First-principles data

monoclinic HfTi5N4 (space group C2/m, No. 12); r²SCAN; bulk modulus K 216 GPa
L12 Cu3Au; r2SCAN, from the Fermi surface; mean free-carrier plasma frequency ωpl 7.58 eV
orthorhombic TiMn2B4 (space group Immm, No. 71); r²SCAN; volume 8.5 Å³ per atom
monoclinic Ga2AlAsSe3 (space group Cm, No. 8), temperature: 300; HSE; phonon thermal conductivity in the direction of highest conductivity at 300 K from HSE06 Boltzmann transport calculations 14.17 W/(m K); average lattice thermal conductivity without isotope scattering at 300 K from the Boltzmann transport equation using HSE06 9.78 W/(m K); 4ph share of the total scattering rate of heat-carrying phonons at 300 K (HSE06 phonon BTE) 15.0 %; cutoff MFP giving half of the total lattice thermal conductivity at 300 K by the BTE with the HSE06 hybrid functional 79.3 nm; lattice thermal conductivity κa at 300 K (Boltzmann transport, HSE06 hybrid functional) 7.91 W/(m K); κL along b at 300 K (BTE, HSE06) 14.17 W/(m K)
SrAg4Cd (space group P-6m2); r²SCAN; net spin moment 0.00 μB/atom
In4GeSe4 (space group Pa-3); r²SCAN; high-frequency dielectric constant 8.93
tetragonal ZnIn2Se4 (space group I-4, No. 82); r²SCAN; lattice thermal conductivity κa at 300 K from r2SCAN BTE calculations 4.79 W/(m K); phonon thermal conductivity along b at 300 K from r²SCAN Boltzmann transport calculations 4.79 W/(m K); c-axis lattice thermal conductivity at 300 K from the Boltzmann transport equation with r2SCAN 5.64 W/(m K); cutoff MFP giving half of the total lattice thermal conductivity at 300 K by the BTE with the r2SCAN meta-GGA 83.1 nm; lattice contribution to the thermal conductivity at 300 K (directional average, single isotope per element, r2SCAN + BTE) 5.16 W/(m K); r2SCAN BTE 4ph share of heat-carrying phonon scattering at T = 300 K 10.0 %
cubic Na6SrBr8 (space group Fm-3m, No. 225); an optimally tuned hybrid with spin-orbit coupling; calculated E_gap 7.38 eV
orthorhombic CaNb3O6 (space group Immm, No. 71); PBEsol+U (remark: relaxed again into space group Imm2); low-frequency dielectric constant 24.7
orthorhombic Sm3GaS6 (space group Cmc21, No. 36); r²SCAN; low-frequency dielectric constant 12.9
tetragonal Sn2GeSi (space group I-42d, No. 122); r²SCAN; bulk modulus K 59 GPa
tetragonal NdZnBi2 (space group P4/nmm, No. 129), (101) facet; r2SCAN+rVV10; vacuum work function 4.24 eV
CaGa2Sb2O7 (space group R32); r²SCAN; ΔHf -1.99 eV per atom
Cu2GeSe4 (space group I-42m); r2SCAN+rVV10; volume 21.9 Å³ per atom
tetragonal AgInSnSe4 (space group I-4, No. 82); HSE06 with spin-orbit coupling; calculated E_gap 1.44 eV [experiment: AgInSnSe4 (tetragonal): band gap = 0.94 eV]
orthorhombic HoScOs (space group Pnma, No. 62); r²SCAN; ΔHf -0.40 eV per atom